DFT results

formula & space group & case & method & remark & result & experiment \\
\hline
La4Fe4Si3Ge5 & Cm & - & PBEsol & - & DOS within ~0.4 eV of E$_F$ 0.582 states/eV per atom; alloy formation enthalpy from the P21/m parent compounds LaFeSi$_2$ and LaFeGe$_2$ -9.922 meV per atom & - \\
KSO4 & P-1 & F substituting for O (site 4 of 4), 1 in 16 & r2SCAN & - & total magnetization of the cell 1 Bohr magnetons; largest local spin magnetic moment μ$_{spin}$ 0.424 Bohr magnetons & - \\
triclinic AgCr$_3$O$_8$ & No. 2 & - & HSE06 & - & calculated largest E$_g$ near the Fermi energy 2.517 eV; calculated energy gap between occupied and unoccupied states 2.517 eV; largest local spin magnetic moment μ$_{spin}$ 2.539 Bohr magnetons & - \\
rhombohedral AgYOSe & No. 166 & - & HSE06 & - & calculated largest E$_g$ near the Fermi energy 1.591 eV; calculated energy gap between occupied and unoccupied states 1.591 eV & - \\
tetragonal Ir$_2$TaZr & No. 123 & neutral Ir-on-Zr antisite, relative to the pure elements, supercell of 32 atoms & r2SCAN & - & ΔE$_f$ 0.46 eV & - \\
tetragonal W$_3$V$_2$Ta & No. 123 & Re incorporated on the W sublattice (next to 8 V and 6 W), site fraction 1/12 & HSE06 & doubtful: it includes the strain energy of another functional's geometry & ΔE$_{sub}$ -1.02 eV & - \\
orthorhombic Bi$_2$Ba$_2$O$_7$ & No. 74 & Ge incorporated on the Bi sublattice (site 1 of 2), site fraction 1/8 & HSE06 & - & ΔE$_{sub}$ 0.40 eV & - \\
tetragonal Li$_2$BF$_5$ & No. 141 & neutral missing B atom, relative to the pure elements, supercell of 32 atoms & HSE06 & doubtful: it includes the strain energy of another functional's geometry & ΔE$_f$ 16.09 eV & - \\
orthorhombic Ga$_3$Ba$_4$Ge & No. 25 & neutral Ge-on-Ga antisite (site 2 of 3), relative to the pure elements, supercell of 32 atoms & PBEsol & - & ΔE$_f$ -0.51 eV & - \\
monoclinic TiCsTe$_2$ & No. 15 & - & SevenNet-0 (machine-learned potential) & - & shear modulus (VRH average) 3.08 GPa; aggregate Young's modulus Y (VRH) 8.52 GPa; Hill-averaged Poisson ratio 0.382; longitudinal acoustic velocity (polycrystalline average) 1.976 km s⁻¹; shear sound speed (polycrystalline) 0.863 km s⁻¹; Debye characteristic temperature from elastic data 82.36 K & - \\
KAuC2 & P4/mmm & (110) surface, 6.0 Å film & optB88-vdW & doubtful: it includes the strain energy of another functional's geometry & γ$_{surf}$ 0.26 J/m^2 & - \\
orthorhombic Al$_2$PSb & No. 26 & Pb incorporated on the Al sublattice (site 2 of 2), site fraction 1/16 & r2SCAN & - & lattice constant a 4.154 Å; length of lattice vector b 7.171 Å; lattice parameter c 6.773 Å; mean dopant–neighbour distance over the 4 closest atoms 2.840 Å; volume change per atom 2.404 % & - \\
alpha-Rb$_2$Te & No. 62 & (010) slab, 11.0 Å slab & HSE06 & - & calculated E$_g$ 2.20 eV & bulk Rb2Te (phase not stated): band gap 3.3 eV \\
tetragonal BaLi$_2$As$_2$ & No. 139 & (100) slab, 6.7 Å slab & HSE06 & - & ionization potential 2.95 eV & - \\
cubic Al$_3$MnBa & No. 221 & - & r2SCAN+rVV10 & - & volume 21.3 Å^3/atom & - \\
CoTeI & - & neutral missing Co atom in a sheet, supercell of 36 atoms & PBEsol & doubtful & electron affinity 4.62 eV & - \\